Simulation summary

B3LYP-D4/C-PCM run on the aqueous cleavage of the Si-Ge bond of SiH(OH)2-GeH3 (a cluster model of SiGe) by OH⁻, 3 further explicit waters, etchant at 1 mol/L, associative path (remark: this method missed its lab check; ωB97M-V's barriers for Ge and SiGe are far above those from measured etch rates) finished: Gibbs energy rise at 25 °C (between the two points that set ωB97M-V's barrier) = 58.4 kJ/mol
r2SCAN+rVV10 with PBEsol's Born charges and ε∞ run on Hf-doped rutile TiO₂ (1 Hf replacing Ti in 8 formula units), (101) epilayer on RuO₂ with no misfit relaxation, P1̄ structure, axes of the rutile prototype, monodomain, 0 K, strain held constant (remark: this method missed its lab check; a very soft mode makes the permittivity uncertain normal to the film; for one orientation of the dopants; undoped rutile TiO2 comes out much too soft) finished: lowest principal static permittivity = 107, middle principal static permittivity = 147, highest principal static permittivity = 450
PBE0-D3(BJ)//ωB97X-D3(BJ) run on the gas-phase dissociative ionization e⁻ + SbCl2(SH) → SbCl(SH) + Cl⁺ + 2 e⁻ (remark: not checked against measurements) finished: thermochemical threshold energy at 0 K = 16.31 eV
PBEsol run on Mo-site Ti at the symmetric tilt grain boundary with (112) boundary plane and [11̄0] tilt axis in C11b MoSi₂, 0.82 nm² per solute atom (remark: not checked against measurements) finished: Rice-Wang change in the work of separation per solute atom (negative if embrittling) (solute at its most stable site on either fracture surface) = 0.12 eV
HSE06 on r2SCAN geometries run on melt-quenched amorphous InGaZnO₄ (quench rate 3 K/ps), O atom (bonded to 2 In, 1 Ga and 1 Zn; to 1 In, 1 Ga and 1 Zn without the defect; 2.89 Å from the defect) at an O vacancy holding two H (charge 0; as two H on metals; the missing O was bonded to 1 In, 1 Ga and 1 Zn; nearest metals Zn at 2.1 Å, In at 2.1 Å, Zn at 2.7 Å, Ga at 3.0 Å and Ga at 3.1 Å) (remark: such values missed their lab check; a learned potential made the glass) finished: quadrupole coupling C_Q of ¹⁷O = -2.40 MHz
binary-encounter-Bethe (BEB) theory on Hartree-Fock orbitals with an ωB97M-V threshold run on gaseous Ga(NMe2)3, name: tris(dimethylamido)gallium (remark: not checked against measurements) finished: peak total electron-impact ionization cross section = 26.3 Å², electron energy at the peak of the ionization cross section = 76 eV
PBEsol run on Y-substituted rutile TiO₂ (8-f.u. supercell, 2 Y_Ti, 1 oxygen vacancy), (110) film commensurately strained to a MoO₂ substrate, minimum-energy configuration among those examined, C2, ideal rutile axes ordered a ≤ b (remark: not checked against measurements; the rutile cell is partly reconstructed; an anion lies between two sites, so this means little; functionals give different space groups; for one orientation of the dopants; undoped rutile TiO2 comes out much too soft; includes local shifts around the defects) finished: mean polar displacement of Ti along a = 0.098 Å, mean polar displacement of Ti along b = 0.098 Å, mean polar displacement of Ti along c = 0.000 Å, ionic polarization from formal charges = 9.5 μC/cm²
r2SCAN+rVV10//rev-vdW-DF2 run on dissociation of adsorbed SiHI₂ into adsorbed SiHI and an adsorbed I atom on Si-terminated PtSi(011) (axes b < a < c) (remark: not checked against measurements) finished: reaction energy (each species adsorbed separately) = -0.43 eV
r2SCAN+rVV10 run on bare anatase TiO₂(001), etch step HF(g) → F (on 1 Ti) + H (on 1 O) (HF splitting its H-F bond, starting over Ti and O), cell area 1.28 nm² (remark: not checked against measurements) finished: reaction energy (from the separated reactants to the product) = -2.65 eV
r2SCAN run on CoSi2 in Fm-3m, fluorite-type structure, in uniaxial strain normal to (100), lateral lattice held (remark: run without spin, though a magnetic state lies lower at the highest stress; past the first instability in r2SCAN) finished: distance between the Si-Si neighbours that the load stretches most (at 27% tensile strain) = 3.374 Å, distance between the Si-Si neighbours that the load stretches most (at 30% tensile strain) = 3.453 Å, distance between the Si-Si neighbours that the load stretches most (at 33% tensile strain) = 3.533 Å, distance between the Si-Si neighbours that the load stretches most (at 36% tensile strain) = 3.613 Å, distance between the Si-Si neighbours that the load stretches most (at 39% tensile strain) = 3.692 Å, distance between the Si-Si neighbours that the load stretches most (at 42% tensile strain) = 3.772 Å
r2SCAN+rVV10 run on initially bare Cu(111), after adsorbing 6.1 Cl per nm², 0.66 nm² cell finished: number of broken back bonds in the cell = 0.0
DD-PBE0 on HSE06 geometries run on β-gallium oxide in C2/m, No. 12, interstitial nitrogen (Nᵢ), charge 0, spin 1/2, about C1 symmetry, nucleus: Ga with 3 O at 1.82 to 1.84 Å and 1 N at 1.89 Å, 1.89 Å from the atom with the most spin (remark: the isotropic part lacks core polarization) finished: isotropic ⁶⁹Ga hyperfine coupling a = -72.5 MHz, axial ⁶⁹Ga hyperfine coupling b (A∥ = a + 2b) = 5.23 MHz
RPBE//rev-vdW-DF2 run on surface reaction Mo(NH₂)F₅(ads) → MoF₅(ads) + NH₂(ads) on Mo/N-terminated β-Mo₂N(001) finished: activation barrier from the adsorbed reactant = 0.77 eV
rev-vdW-DF2 run on EtSH adsorbed on bare cubic TaN(100), distorted, intact molecule, surface coverage 0.65 nm^-2 (remark: the same calculation in r2SCAN+rVV10 missed its lab check; the thin slab distorts; the surface is metastable, as it has a lower form) finished: adsorption energy (negative if bound) = -1.09 eV
r2SCAN+rVV10 run on (001)-oriented anatase TiO₂/HfO₂ superlattice, C2 phase, 1/1 stacking of cation planes, no applied stress (remark: not checked against measurements) finished: effective coordination number of Ti = 5.6, largest displacement of Ti from its ideal site = 0.14 Å, largest displacement of O from its ideal site = 0.12 Å
r2SCAN+rVV10 run on pristine p(2×2)-reconstructed Ge(100) with buckled dimers, N atom (in H8NSi3; bonded to 3 Si) of reacted trisilylamine (split into H8NSi3 (on Ge) and H (on Ge)), coverage 0.78 × 10¹⁴ cm⁻² (remark: other products may be lower) finished: shortest bond length N-Si = 1.72 Å, longest bond length N-Si = 1.76 Å, height above the adsorbate-free surface's top heavy atom = 1.8 Å